freestanding ZrO2 membrane with (111) faces and 5 cation layers, derived from the polar oIII polymorph (Pca2_1), polar direction c, 46 Å² surface cell with 1 H⁺ attached to the negative face and 1 F⁻ to the positive face / r2SCAN+rVV10 (remark: not checked against measurements) / mean bond length in cation layer 1 (counted from the polarization's positive face): 2.129 Å / mean bond length in cation layer 2 (counted from the polarization's positive face): 2.147 Å / mean bond length in cation layer 3 (counted from the polarization's positive face): 2.148 Å / mean bond length in cation layer 4 (counted from the polarization's positive face): 2.147 Å / mean bond length in cation layer 5 (counted from the polarization's positive face): 2.125 Å